Simulation summary

## Sc2Zr3Ti3P4 (Pmm2), 1 + 1 superlattice
r2SCAN meta-GGA results
density of states within about 0.4 eV of the Fermi level: 0.679 states/eV per atom

## tetragonal chromium monoboride
HSE12 results
remark: doubtful: a missing or small moment may come from starting with too little spin, or none
density of states within about 0.4 eV of the Fermi level: 0.352 states/eV per atom

## orthorhombic La2N4VW (#51), 2 + 2 superlattice
HSE06 hybrid DFT results
density of states within about 0.4 eV of the Fermi level: 0.277 states/eV per atom

## Cu3Ag3Al2 (Pmm2), 1 + 1 superlattice
HSE06 hybrid DFT results
density of states within about 0.4 eV of the Fermi level: 0.268 states/eV per atom

## tetragonal Bi2NbTaTi2 (#99), 1 + 1 superlattice
GGA-PBEsol results
remark: doubtful: the average over energy may be far from the value at the Fermi level itself, and can even change the other way
density of states within about 0.4 eV of the Fermi level: 0.708 states/eV per atom

## tetragonal F2OTa (#123)
DFT-LDA results
density of states within about 0.4 eV of the Fermi level: 0.442 states/eV per atom

## orthorhombic Mo3Ta2W3 (#47), 1 + 1 superlattice
SCAN results
density of states within about 0.4 eV of the Fermi level: 0.419 states/eV per atom

## rhombohedral MoNbS4 (#160), 1 + 1 superlattice
HSE06+D3(BJ) results
density of states within about 0.4 eV of the Fermi level: 0.305 states/eV per atom

## orthorhombic Ag3Cu3Ti2 (#25), 1 + 1 superlattice
GGA-PBEsol results
density of states within about 0.4 eV of the Fermi level: 0.645 states/eV per atom

## tetragonal Au2Ba2CdMg4Zn (#99), 2 + 2 superlattice
r2SCAN meta-GGA results
remark: doubtful
density of states within about 0.4 eV of the Fermi level: 0.563 states/eV per atom

## CuPdSn (I4/mmm)
optB88-vdW results
density of states within about 0.4 eV of the Fermi level: 0.382 states/eV per atom

## cubic Cd3Y (#225)
M11-L results
density of states within about 0.4 eV of the Fermi level: 0.307 states/eV per atom